[SOGGA] lithium niobite [R3m], Mo-on-Nb substitution (Mo_{Nb}), 1 in 13: net μ_spin per cell = 0.997 Bohr magnetons, largest on-site spin moment = 0.268 Bohr magnetons
[r2SCAN] ilmenite-type ZnSiO3 [R-3], B substituting for Si, 1 in 8: net μ_spin per cell = 1 Bohr magnetons, largest on-site spin moment = 0.202 Bohr magnetons